| Crystal | Space group | Method | Result |
|---|---|---|---|
| tetragonal TiNb2Rh9 | P4/mmm | DFT-r2SCAN | CIE 1976 lightness 84; CIELAB red-green coordinate a* 3; b* coordinate in CIELAB colour space -4; colour coordinate C* (CIELAB) 5 |
| tetragonal NaLuMo2O8 | I-4 | DFT-HSE06 | computed electronic band gap 4.51 eV |